When the etch step CHF3(g) → CHF2 (on 1 O and 1 Ti) + F (on 1 Ti) (CHF3 breaking its C-F bond) on bare anatase TiO2(101) (1.16 nm² cell) is calculated with transition-state theory on ωB97M-V//r²SCAN+rVV10 (remark: not checked against measurements), the log10 of the rate of passing over the activation barrier in s⁻¹ per available site, gas reactant at 1 Torr, 25 °C is -19.7, the log10 of the rate of passing over the activation barrier in s⁻¹ per available site, gas reactant at 1 Torr, 250 °C is -10.6, the log10 of the rate of passing over the activation barrier in s⁻¹ per available site, gas reactant at 1 Torr, 600 °C is -5.5, the log10 of the surface reaction rate constant in s⁻¹ at 25 °C, from the adsorbed state is -16.8, the log10 of the surface reaction rate constant in s⁻¹ at 250 °C, from the adsorbed state is -4.4 and the log10 of the surface reaction rate constant in s⁻¹ at 600 °C, from the adsorbed state is 2.2.
When interstitial O₂ in amorphous In-Zn-O (In:Zn = 1:5) (averaged over sites bordering voids) is calculated with r²SCAN (remark: a learned potential made the glass; not checked against measurements, and a related check on crystals missed; the sites that gave a value needn't be typical), the effective electron correlation energy (U) is 0.59 eV.
When gaseous HfCp2F⁺ (singlet, cation of: bis(cyclopentadienyl)fluorohafnium) is calculated with ωB97X-D3(BJ), the min. Hf-C distance (centre to ligand) is 2.450 Å, the largest Hf–C separation between centre and ligand is 2.476 Å, the hafnium–fluorine distance is 1.912 Å, the ∠Cp–Hf–Cp is 135 ° and the θ(Cp-Hf-F) is 112 °.
We ran HSE06 ΔSCF on r²SCAN+rVV10 geometries on a C atom (in C2H4O; bonded to H, O and C, and to O of the surface) of reacted MeCHO (bonded to the surface, from which H2O came loose) on amorphous Al₂O₃ with 7.2 OH groups/nm² (adsorbed at an areal density of 0.90/nm²) (remark: one small patch, and a learned potential made the glass; the surface is metastable, as it has a lower form; other products may be lower) and found that its binding energy Eb of the carbon 1s level with respect to the vacuum level of the surface without adsorbates (calibrated to one measured line) is 292.80 eV.
When the gas-phase ion-pair dissociation e⁻ + TeF₃ → TeF₂⁺ + F⁻ + e⁻ is calculated with PBE0-D3(BJ)//ωB97X-D3(BJ) (remark: not checked against measurements), the thermochemical onset at 0 K is 9.23 eV.
When polar orthorhombic (Pca21) HfO2 with Al on 12.5% of the cation sites and compensating vacancies on 3.12% of the O sites, with the dopants filling adjacent cation planes in turn, normal to the polar phase's a axis (stress-free, Hf28Al4O62 cell, single domain, axis 1 the long one and 3 along the polarization as counted from fluorite) is calculated with HSE (remark: not checked against measurements; the polar phase is strongly distorted), the d33,f with in-plane substrate clamping, along c is -9.20 pm/V.
We ran r²SCAN ΔSCF on r²SCAN+rVV10 geometries on an In atom (in C2H6In; bonded to 2 C, and to Cl of the surface) of reacted InMe3 (split into C2H6ClIn (with Cl from the slab, with no bond to the surface) and CH3 (on Si)) on Si(111):Cl with a single Cl on every topmost Si atom (adsorbed at an areal density of 0.87/nm²) (remark: its lab check passed, but had no case like this; its calibration, in a metal, may not carry over; other products may be lower) and found that its binding energy Eb of the indium 3d5/2 level with respect to the vacuum level of the surface without adsorbates (calibrated to one measured line) is 450.21 eV.
When a Liᵢ center in 3C-carborundum (No. 216) (1×10²⁰ cm⁻³ of defects in the +1 charge state, neglecting phonon-carrier scattering) is calculated with HSE06 (partly with r²SCAN force constants) + T-matrix and Boltzmann transport (remark: the same calculation in r2SCAN missed its lab check on dopants that give free carriers; the defect's scattering is probably a little low; may not be converged in the phonon mesh), the κ_lat at 300 K with boundary scattering (L = 20 nm) is 34.9 W/(m K), the κ_lat at 300 K with boundary scattering (L = 100 nm) is 94.8 W/(m K) and the κ_lat at 300 K with boundary scattering (L = 1000 nm) is 218 W/(m K).